Calculated properties

HSE06 predicts that the (010) surface of AlNbO4 (space group C2/c) (15.1 Å film) has an ionization energy of 8.0 eV.
HSE06 gives the (11-20) facet of rhombohedral CoNi2Zn (space group R-3m, rhombohedral) (t_film = 7.5 Å) (remark: doubtful: the run may have ended in a false, metastable or unconverged electronic or spin state) a density of states N(E) averaged over approximately E_F ± 0.2 eV of 0.261 states/eV per atom, a spin polarization near the Fermi level of -4.93 % and a maximum atom-resolved spin moment of 2.335 Bohr magnetons.
r2SCAN+rVV10 predicts that Ir at the Ti position (Ir_Ti) in ramsdellite O2Ti (1/8 substitution) has a calculated E_gap (HOMO-LUMO) of 0.361 eV.
PET-OMAD-S (machine-learned potential) gives Ca substituting for Ru in FeSi-type RuSi (space group P213) (1 in 16) a ΔE_sub of 2.0 eV.
r2SCAN gives monoclinic Mo2P3 (space group C2/m, monoclinic) an average volume per atom of 16 Å³ per atom.
HSE06 predicts that the (100) facet of monoclinic Nb2Ta2Ti (space group C2/m, monoclinic) (t_film = 6.7 Å) has a calculated energy band gap of 0.0 eV.
PBEsol predicts that matlockite-type ClOTb has a maximum atom-resolved spin moment of 5.806 Bohr magnetons.
LDA gives a 2D form of rhombohedral Ge6InTe8 (space group R-3, rhombohedral) (2 monolayers) (remark: doubtful) a work function φ of 5.2 eV.
HSE03 gives a (100) slab of Ge3N4O3Y2 (thickness ≈ 8 Å, indices referred to the ordered cell, P substituted for the outermost N) a calculated min. direct gap of 0.665 eV.
PBEsol predicts that cubic AlCuPdZn (space group F-43m, cubic) (remark: without LO-TO splitting) has a highest-frequency Γ mode without LO–TO splitting of 269 cm-1.
PBEsol gives Al substituting for Be in Fr2BeSe2 (space group Ibam) (1 in 6) a ΔE_sub of 0.9 eV.
r2SCAN+rVV10 predicts that a neutral C vacancy (site 3 of 3) in Zr8C3N5 (space group Cm) (48-atom cell, from the pure elements) has a defect formation energy of 1.8 eV.
PBEsol+DMFT gives cubic Al3Ti a maximum PM-phase persistent d-shell moment of 0.175 Bohr magnetons and a highest instantaneous on-site magnetic moment of the d electrons of 1.655 Bohr magnetons.
SOGGA predicts that the (110) facet of monoclinic Bi2CaO4 (space group C2/m, monoclinic) (t_film = 13.3 Å) has a CBM depth below vacuum of 3.5 eV.
rVV10 gives a 2D form of trigonal CNb2STe (space group P3m1, trigonal) (3 monolayers) (remark: doubtful) a work function φ of 6.0 eV.
LDA predicts that the (0001) facet of hexagonal Mn3Ni (space group P6_3/mmc, hexagonal) (t_film = 3.9 Å) (remark: doubtful: it includes the strain energy of another functional's geometry) has a surface energy per unit area of 3.2 J m⁻².
r2SCAN gives tetragonal Cu8Ge2La4PSb5 (space group I-42m, tetragonal) an average volume per atom of 20 Å³ per atom.
r2SCAN predicts that O at the N position (O_N) in rhombohedral AlGa3N3P (space group R3m, rhombohedral) (1/12 substitution) (remark: doubtful) has a net μ_spin per cell of 0.037 Bohr magnetons and a maximum atom-resolved spin moment of 0.003 Bohr magnetons.
PET-MAD-S 1.6 (machine-learned potential) gives hexagonal HfRe4Zr (space group P6_3mc, hexagonal) a G_H of 40.67 GPa, a VRH Young's modulus of 112.5 GPa, a highest zone-center phonon frequency of the computed cell of 221.0 cm-1, a ΔE_mix vs. P63/mmc HfRe2 and P63/mmc ZrRe2 of 3.784 meV per atom, a Hill-averaged Poisson ratio of 0.382 and a longitudinal wave velocity of the polycrystalline aggregate of 3.620 km/s.
PBEsol gives Ti at the vanadium position (Ti_V) in hexagonal S4V3 (space group P6_3/m, hexagonal) (1/12 substitution) a density of states N(E) averaged over approximately E_F ± 0.4 eV of 0.565 states/eV per atom.
HSE06 gives a neutral K-on-Rb antisite in RbKMg2Bi2 (space group P4mm) (24-atom cell) a calculated largest energy gap near the Fermi level of 0.905 eV and a calculated E_gap (HOMO-LUMO) of 0.905 eV.
r2SCAN gives monoclinic AgBiNi3Sn2 (space group Cm, monoclinic) a shortest interatomic distance of 2.530 Å.
HSE06 predicts that a neutral Ge-on-Te antisite (site 4 of 4) in Ge7SSe2Te4 (space group Cm) (42-atom cell) (remark: doubtful: the k-points may have missed a band edge, or a crossing of bands) has a calculated E_gap (HOMO-LUMO) of 0.199 eV.
PBEsol gives Ta at the Ti position (Ta_Ti) in tetragonal Cu4Ga2MnTi (space group P4/mmm, tetragonal) (1/4 substitution) an a-axis lattice constant of 4.212 Å, a cell parameter along the c axis of 5.822 Å, an average distance from the dopant site to its 14 nearest neighbors of 2.755 Å and a per-atom volume change ΔV/V_0 of 0.616 %.